With ωB97M-V//ωB97X-D3(BJ), we obtain for gaseous CoH(cod)⁻ (anion of: (1,5-cyclooctadiene)hydridocobalt) (remark: spin-contaminated) a 2S+1 (ground state) of 2.
With ωB97M-V//ωB97X-D3(BJ), we obtain for gaseous Ir(OH)3F3 a multiplicity of the electronic ground state of 4.